DFT results

Formula; Symmetry; System; Theory; Result
La2ZnIrO6; P21/c, monoclinic; pressurized to 7.5 GPa; r2SCAN; "longest distance from La to its first shell of neighbours 2.744 Å; change in volume -3.995 %"
La3FeAl2O9; Cmmm, orthorhombic; uniaxial strain ∥ [010]: +0.8%; r2SCAN; "longest distance from La to its first shell of neighbours 2.784 Å; mean transverse strain -0.183 %"
La3Pd2Ge4; C2/m, monoclinic; uniaxial strain ∥ [010]: +1%; r2SCAN; "longest distance from La to its first shell of neighbours 3.370 Å; mean transverse strain -0.371 %"
double perovskite LiLa2NbO6; -; uniaxial strain ∥ [001]: -0.5%; r2SCAN; "longest distance from La to its first shell of neighbours 2.818 Å; mean transverse strain 0.168 %"
SrLaCuS3; Cmcm, orthorhombic; uniaxial strain ∥ [010]: +1.6%; r2SCAN; "longest distance from La to its first shell of neighbours 2.884 Å; mean transverse strain -0.398 %"
La2Ir5PtCd; Cm; at 10 GPa; r2SCAN; "longest distance from La to its first shell of neighbours 3.800 Å; change in volume -5.613 %"
LaAg5Se4; C2/m, monoclinic; (100) biaxial strain, ε = -1.6%; r2SCAN; "longest distance from La to its first shell of neighbours 3.069 Å; strain normal to the (100) plane 1.726 %"
La4AgS7; C2/m; +2.4% biaxial strain in the (010) plane; r2SCAN; "longest distance from La to its first shell of neighbours 3.661 Å; strain normal to the (010) plane -1.861 %"
La3B2C2N2; C2/m, monoclinic; (100) biaxial strain, ε = +0.5%; r2SCAN; "longest distance from La to its first shell of neighbours 2.889 Å; strain normal to the (100) plane -0.252 %"